Crystal & Space group & System & Theory & Remark & E$_{saddle}$,max − E$_{sub}$ [eV] \\
\hline
Ti & P63/mmc & Rh migration by the interstitial mechanism & RPBE on r2SCAN geometries & the same calculation in r2SCAN missed its lab check & 1.77 \\